Calculated properties

compound	symmetry	case	theory	remark	calculated energy band gap [eV]
LiMgSrSi2	P42/mmc	-	HSE	-	0.0
In3FeZr2	P63/mmc	on the lattice of Zr2FeAl3	PBEsol+DMFT	-	0.0
CoIr2Nb	Cmcm	-	PBEsol+DMFT	-	0.0
SnCa3F2	Cmcm	at 2 GPa	HSE	-	1.5
NaBrF6	R-3m	-	r²SCAN	-	3.9
In2AuIrLi4	P-6m2	on the lattice of Mg4IrAuIn2	GGA-PBEsol	-	0.0
Pt2SnHfS8	C2/m	-	rev-vdW-DF2	-	0.0
Mo4Te5S3	Cm	+3% shear strain between [001] and [010]	HSE	-	1.1
ZrBi2SnO6	R3	+4.5% shear strain between [0001] and [1-100]	r²SCAN50	-	5.1
Sc2GaSb	Cmcm	-1.2% uniaxial strain along [001]	r²SCAN	-	0.0
MgAsP	C222	+2.25% shear strain between [001] and [010]	DSH	-	1.8
Pt2VMoS8	P2	-	rev-vdW-DF2	-	0.0
Cd2Mg2Cs4Sb3As	Fmm2	-	HSE	-	0.9
HgCdMg2Te4	I-4	+1.5% biaxial strain in the (001) plane	HSE	-	1.8
In2Ir2Fe2TiZr	P-4m2	on the lattice of ZrTiFe2Ir2Al2	HSE	doubtful	1.0
C5H7Br2N5	Pnma	-	r²SCAN+D3(BJ)	-	2.7
AlCoNbLi	P4/nmm	-	sX-LDA	-	0.0
Cu3GeTe2	P63/mmc	-	rev-vdW-DF2	-	0.0
Fe4PdPtB4	P4/m	no spin	HSE	-	0.0
Al2Li3La	P6/mmm	-	MS-PBEl	-	0.0
ordered Zn3Ga0.5Al0.5	Cmmm	Cmmm order	GGA-PBEsol	-	0.0
BiInAu2	P4/mmm	-0.75% uniaxial strain along [100]	HSEsol	-	0.0
Mg2BaP2	I4/mmm	-	HSE	-	1.3
V6RuCo	Pm-3	-1% uniaxial strain along [001]	r²SCAN	-	0.0